r²SCAN run on Zr4TiN [C2/c] finished: density = 6.16 g/cm³, energy above competing phases = 33 meV/atom, cohesive energy = 6.04 eV/atom, states at Fermi level = 0.59 per eV per atom
r²SCAN run on Y4Rh3Pt9 [I4/mmm] finished: density = 14.85 g/cm³, energy above competing phases = 25 meV/atom, cohesive energy = 6.17 eV/atom, states at Fermi level = 0.88 per eV per atom
r²SCAN run on KBa3Ir6O19 [R3] finished: density = 7.56 g/cm³, energy above competing phases = 13 meV/atom, cohesive energy = 5.01 eV/atom, states at Fermi level = 0.21 per eV per atom
r²SCAN run on KSbO3-type silver bismuthate finished: density = 7.89 g/cm³, energy above competing phases = 131 meV/atom, cohesive energy = 3.33 eV/atom; vs experiment: AgBiO3 (ilmenite-type, R-3): density = 8.18 g/cm³ (296 K, from unit cell, neutron powder diffraction)
r²SCAN run on MoGeSi [I4mm] finished: density = 7.67 g/cm³, energy above competing phases = 60 meV/atom, cohesive energy = 4.97 eV/atom, states at Fermi level = 0.07 per eV per atom
r²SCAN run on Hf8B4O3 [R-3m] finished: density = 12.19 g/cm³, energy above competing phases = 106 meV/atom, cohesive energy = 7.09 eV/atom, states at Fermi level = 0.28 per eV per atom
r2SCAN+U+rVV10 run on Ni2V4MoO15 [C2/m] finished: density = 4.43 g/cm³, energy above competing phases = 23 meV/atom
r²SCAN run on Y3BiO7 [Pnma] finished: density = 6.42 g/cm³, energy above competing phases = 49 meV/atom, cohesive energy = 6.09 eV/atom
r²SCAN run on WPt3 [P-3m1] finished: density = 20.74 g/cm³, energy above competing phases = 142 meV/atom, cohesive energy = 6.40 eV/atom, states at Fermi level = 0.85 per eV per atom
r²SCAN run on Cs2B6H6 [Fm-3m] finished: density = 2.55 g/cm³, energy above competing phases = 28 meV/atom, cohesive energy = 4.12 eV/atom
r²SCAN run on CdInAsTe [Pmn21] finished: density = 5.64 g/cm³, energy above competing phases = 28 meV/atom, cohesive energy = 2.60 eV/atom
r2SCAN+rVV10 run on Hg4CdTe5 [P21] finished: density = 6.88 g/cm³, energy above competing phases = 43 meV/atom, cohesive energy = 1.87 eV/atom
r²SCAN run on Y5TaWO12 [P-1] finished: density = 6.54 g/cm³, energy above competing phases = 44 meV/atom, cohesive energy = 7.22 eV/atom
r²SCAN run on W4PtC3 [P-6m2] finished: density = 17.11 g/cm³, energy above competing phases = 36 meV/atom, cohesive energy = 7.71 eV/atom, states at Fermi level = 0.25 per eV per atom
r²SCAN run on Ba4Ni2Ir3In [P2/m] finished: density = 6.80 g/cm³, energy above competing phases = 98 meV/atom, cohesive energy = 4.33 eV/atom, states at Fermi level = 0.73 per eV per atom
r2SCAN+rVV10 run on Bi4As8O17 [Pc] finished: density = 6.26 g/cm³, cohesive energy = 4.15 eV/atom